Simulation summary

Task: estimate the RPBE//r²SCAN+rVV10 result for HF-adsorbed GaN(10-10) (surface density 6.1 HF nm⁻², no preadsorbed species) (0.99 nm² supercell).
Answer: change in the vacuum level from the unmodified surface, with potentials aligned deep in the slab 1.93 eV

Task: estimate the HSE06//r²SCAN+rVV10 result for initially bare monoclinic HfO2(-111), after adsorbing 10.7 HF per nm² (1.31 nm² cell) (remark: a rebuilt layer, which a real surface needn't reach).
Answer: change in the vacuum level from the unmodified surface, with potentials aligned deep in the slab 0.63 eV

Q: What does r²SCAN+rVV10 give for Si(111), with one H on each top Si atom, after adsorbing 1.7 H per nm² (1.15 nm² cell) (remark: a rebuilt layer, which a real surface needn't reach; this method missed its lab check on level shifts)?
A: The change in the vacuum level from the unmodified surface, with potentials aligned deep in the slab is 0.13 eV.

Task: estimate the RPBE//r²SCAN+rVV10 result for TiO2(110) (rutile, initially clean) following 1:2 O-to-Cl exchange of 1.7 O/nm² (1.15 nm² supercell) (remark: a rebuilt layer, which a real surface needn't reach; sensitive to the slab's thickness).
Answer: change in the vacuum level from the unmodified surface, with potentials aligned deep in the slab 0.76 eV

Q: What does HSE06//r²SCAN+rVV10 give for hydroxylated wz-ZnO(0001) with a bridging OH density of 5.6 nm⁻², after HCl adsorption to 1.8 nm⁻² (1.08 nm² supercell) (remark: a rebuilt layer, which a real surface needn't reach; the polar slab has an unscreened field)?
A: The change in the vacuum level from the unmodified surface, with potentials aligned deep in the slab is 1.56 eV.

Q: What does r²SCAN+rVV10 give for F-substituted hydroxylated β-Ga2O3(010) (0.7 OH/nm² replaced, out of 5.8 terminal and 5.8 bridging OH/nm²) (1.37 nm² supercell)?
A: The change in the vacuum level from the unmodified surface, with potentials aligned deep in the slab is 0.26 eV.

Q: What does HSE06//r²SCAN+rVV10 give for H adsorbed on clean InP(110), coverage 12.2 nm⁻² (1.47 nm² supercell) (remark: a rebuilt layer, which a real surface needn't reach; r2SCAN+rVV10 missed its lab check on level shifts)?
A: The change in the vacuum level from the unmodified surface, with potentials aligned deep in the slab is -0.46 eV.

Task: estimate the HSE06//r²SCAN+rVV10 result for HF-treated bixbyite Y2O3(111) (bare before treatment, 6.2 HF/nm² adsorbed) (1.94 nm² supercell) (remark: a rebuilt layer, which a real surface needn't reach).
Answer: change in the vacuum level from the unmodified surface, with potentials aligned deep in the slab -1.21 eV

Q: What does rev-vdW-DF2//r²SCAN+rVV10 give for the (0001) surface of β-Si3N4 bearing 6.0 OH and 6.0 NH per nm², after 4.0 OH per nm² were replaced by F (1.50 nm² supercell) (remark: the starting surface has a lower form)?
A: The change in the vacuum level from the unmodified surface, with potentials aligned deep in the slab is -0.26 eV.

Task: estimate the r²SCAN+rVV10 result for 4H-SiC(0001), with one H on each top Si atom, after adsorbing 6.1 H per nm² (0.98 nm² cell) (remark: a rebuilt layer, which a real surface needn't reach; on the hexagonally stacked one of this polytype's two terraces; this method missed its lab check on level shifts).
Answer: change in the vacuum level from the unmodified surface, with potentials aligned deep in the slab -0.25 eV

Task: estimate the r²SCAN+rVV10 result for initially bare α-quartz SiO2(0001), closed by siloxane bridges, after replacing 7.0 O per nm² by 2 Cl each (1.44 nm² cell) (remark: a rebuilt layer, which a real surface needn't reach).
Answer: change in the vacuum level from the unmodified surface, with potentials aligned deep in the slab 0.20 eV

Task: estimate the r²SCAN+rVV10 result for a MoS2 nanosheet one layer thick, carrying 0.7 O adatoms per square nanometre (1.40 nm² supercell).
Answer: change in the vacuum level from the unmodified surface, with potentials aligned deep in the slab 0.28 eV